{"compound": "chalcopyrite zinc tin phosphide", "system": "Ni substituting for Zn (Ni(Zn)), 1 in 8", "method": "DFT (r2SCAN)", "lattice constant a [Å]": 5.630, "lattice constant c [Å]": 11.24, "mean distance from the doped site to its 4 nearest neighbours [Å]": 2.222, "change in volume per atom [%]": -1.311}
{"compound": "Zr2ZnAl", "system": "(100) film, about 11 Å thick ({110} on the underlying tetragonal axes)", "method": "DFT (PBEsol)", "lattice constant a [Å]": 4.270, "lattice constant b [Å]": 8.015, "mean distance to the nearest neighbour [Å]": 2.885, "height between the outermost atoms [Å]": 8.553}
{"compound": "tetragonal PtAu2", "space_group": "I4/mmm, #139", "method": "DFT (r2SCAN)", "lattice constant a [Å]": 2.860, "lattice constant c [Å]": 12.25}
{"compound": "tetragonal CoPd3", "space_group": "P4/mmm, #123", "method": "DFT (r2SCAN)", "lattice constant a [Å]": 2.710, "lattice constant c [Å]": 7.663, "density [g/cm³]": 11.16, "mean distance to the nearest neighbour [Å]": 2.637, "shortest distance between two atoms [Å]": 2.612}
{"compound": "monoclinic Ba2HfSe4", "space_group": "P2_1/m, #11", "method": "DFT (r2SCAN)", "lattice constant a [Å]": 7.460, "lattice constant b [Å]": 7.298, "lattice constant c [Å]": 9.194}
{"compound": "orthorhombic NbVMo2B4", "space_group": "Amm2, #38", "method": "DFT (r2SCAN)", "lattice constant a [Å]": 6.148, "lattice constant b [Å]": 3.167, "lattice constant c [Å]": 8.431}
{"compound": "ilmenite-type magnesium metasilicate", "system": "Au substituting for Si (Au(Si)), 25% Au", "method": "hybrid DFT (HSE06)", "lattice constant a [Å]": 4.861, "lattice constant c [Å]": 13.67, "mean distance from the doped site to its 6 nearest neighbours [Å]": 2.037, "change in volume per atom [%]": 7.321}
{"compound": "hexagonal Cd2HgS3", "space_group": "P6_3mc, #186", "method": "DFT (r2SCAN)", "lattice constant a [Å]": 4.175, "lattice constant c [Å]": 20.36}